With DFT (PBEsol), we obtain for zirconium substituting for hafnium (Zr_Hf) (site 1 of 3) in Hf5NbC2N4 (space group P-3m1, No. 164) (20% Zr-doped) a lattice constant a of 3.195 Å, a lattice constant c of 15.61 Å, a mean distance from the doped site to its 6 nearest neighbours of 2.296 Å and a change in volume per atom of 0.703 %.